With r2SCAN meta-GGA, we obtain for YHfPt [P4/nmm, tetragonal] a colour CIELAB (L*) of 74, a colour CIELAB (a*) of 4, a colour CIELAB (b*) of 7 and a colour CIELAB (C*) of 8.
Calculations on TaV2Ga2 [C2/m] with r2SCAN meta-GGA yield a colour CIELAB (L*) of 78, a colour CIELAB (a*) of 1, a colour CIELAB (b*) of 0.00 and a colour CIELAB (C*) of 1.